{"formula": "an O vacancy with added 2 H near the interface of amorphous HfO2 on amorphous SiO2", "case": "1.2 Å into the amorphous HfO2 from interface 1", "xc": "r²SCAN", "remark": "one site in one model; not checked against measurements", "binding energy (positive if bound) relative to 2 separate atoms of interstitial H 3.8 Å into the amorphous HfO2, Fermi level at the CBM of amorphous HfO2 [eV]": -0.60}